Hf2S2SeTe (space group P21/m) | PBEsol | refractive index at 589 nm 2.943 | refractive index at 193 nm 2.087 | extinction coefficient at 193 nm 2.053
Au₆ZnGa (space group Pmmm) | PBEsol | refractive index at 589 nm 1.053 | extinction coefficient at 193 nm 1.745
Nb₅Mn₄Ru (space group P4/mmm) | r2SCAN (remark: doubtful: two programs disagree under PBEsol) | refractive index at 589 nm 5.209 | extinction coefficient at 589 nm 4.018
HgGeSe (space group P2₁/m) | MGGAC (remark: doubtful) | refractive index at 589 nm 4.243
Ca₂PbBiO₆ (space group R3) | r2SCAN (remark: doubtful: two programs disagree under PBEsol) | refractive index at 589 nm 2.298 | extinction coefficient at 589 nm 0.358
Sn6S2PoTe3 (space group C2/m), +2.25% uniaxial strain along [010] | PBEsol (remark: doubtful) | refractive index at 589 nm 3.571
NiPt₃Si₈ (space group Pm3̄m) | LAK (remark: doubtful) | refractive index at 589 nm 3.175 | extinction coefficient at 589 nm 1.332
Nb5Mn4Rh (space group P4/mmm) | r2SCAN (remark: doubtful: two programs disagree under PBEsol) | refractive index at 589 nm 4.935 | extinction coefficient at 589 nm 3.863
MgSnSe₂ (space group P4/nmm) | r2SCAN | refractive index at 589 nm 3.986 | refractive index at 193 nm 1.646 | extinction coefficient at 193 nm 1.638
Nb₃W₄Mo (space group P4/mmm), uniaxial strain ∥ [110]: -3% | PBEsol (remark: doubtful: two programs disagree under PBEsol) | refractive index at 589 nm 3.532 | extinction coefficient at 589 nm 3.776
CuVO₃ (space group Im3̄) | PBEsol | refractive index at 589 nm 1.649 | refractive index at 193 nm 1.777
RbBrI6 (space group R-3m) | HSE06 (remark: doubtful) | refractive index at 589 nm 3.206 | extinction coefficient at 589 nm 0.063
Ga₆As₃P₂Sb (space group Cm), uniaxial strain ∥ [001]: +3% | TASK (remark: doubtful) | refractive index at 589 nm 4.053 | extinction coefficient at 589 nm 0.710
Sr₃TiFe₂O₉ (space group P4/mmm), uniaxial strain ∥ [110]: +1.6% | PBEsol | refractive index at 589 nm 2.360 | refractive index at 193 nm 1.544 | extinction coefficient at 193 nm 0.561
Sr2ZrO2S2 (space group I4/mmm) | LDA | refractive index at 589 nm 2.737 | extinction coefficient at 589 nm 0.003 | refractive index at 193 nm 2.299 | extinction coefficient at 193 nm 1.801
gamma-GeTe (space group Pnma), at 2 GPa | LDA (remark: doubtful) | refractive index at 589 nm 2.717 [experiment: GeTe (distorted rock-salt, R3m) at ambient pressure: refractive index 6 (electronic part, low-frequency (long-wavelength) limit)]